DFT results

* C_B(0,-1) C_B(0,0) C_B(1,0) C_N(-1,-2) C_N(0,-1) C_N(0,-2) defect in hBN: ΔSCF with r2SCAN triplet above the ground state 1.27 eV